First-principles data

Formula	Symmetry	Functional	Result
Mg2In5Bi4	P2/m	r2SCAN+rVV10	Re(ε) at 633 nm -22; imaginary part of the dielectric function at 633 nm 36
tetragonal spinel CoMn₂O₄	-	r2SCAN+U	shear modulus μ 59.8 GPa; elastic modulus (E) 159 GPa; Poisson's ratio ν 0.33; D_calc 5.07 g/cm³; hydrostatic bulk modulus 152 GPa; A^U 0.77
Pd₂AgAu	P4/mmm, #123	r2SCAN	ΔHf -0.10 eV per atom
Sr₂RhBiN	P4/mmm, #123	r2SCAN+rVV10	Vzz at the Bi nucleus 59.5 ×10²¹ V/m²; ηQ(Bi) 0.00; absolute value of the nuclear quadrupole coupling constant of bismuth 607 MHz; highest nuclear quadrupole resonance frequency of bismuth 101 MHz; Vzz at the N nucleus -5.69 ×10²¹ V/m²; ηQ(N) 0.00
ZnAl₂	Pnma, #62	r2SCAN	Re(ε) at 633 nm -34; imaginary part of the dielectric function at 633 nm 45
Ag₆BiF₁₂	P1̄, #2	r2SCAN	electron effective mass along a direction 24° from [111̄] 8.8 m₀; electron effective mass along a direction 3° from [11̄1̄] 10 m₀
Ba₆Pt₂S	R3̄, #148	r2SCAN	reflectivity at 450 nm 14 %; reflectivity at 550 nm 27 %; reflectivity at 633 nm 34 %; reflectivity at 650 nm 37 %
LaAsS	I4/mmm, #139	r2SCAN	5d-projected local density of states at the Fermi level per eV per lanthanum atom 0.016; 4f-projected local density of states at the Fermi level per eV per lanthanum atom 0.011; 4s-projected local density of states at the Fermi level per eV per arsenic atom 0.020; 4p-projected local density of states at the Fermi level per eV per arsenic atom 0.20; 3p-projected local density of states at the Fermi level per eV per sulfur atom 0.009